[r2SCAN ΔSCF on r2SCAN+rVV10 geometries] bare Pt(111), surface Pt atom (bonded to 9 Pt, and to Cl of the adsorbate; level with the adsorbate-free surface's top heavy atom; one of 3 alike) beside reacted Si2Cl6 (split into Cl3Si (on Pt), Cl2Si (on Pt) and Cl (on Pt)), coverage 0.94 per nm² (remark: its lab check passed, but had no case like this; other products may be lower): EB(Pt 4f7/2) (EF = 0, calibrated to one experimental line) = 70.99 eV, Pt 4f7/2 chemical shift referenced to the substrate's own Pt 4f7/2 line = -0.08 eV, Pt 4f7/2 core-level shift excluding final-state screening, relative to the same line of the substrate = -0.18 eV, relaxation contribution to the Pt 4f7/2 chemical shift with respect to the substrate peak = 0.10 eV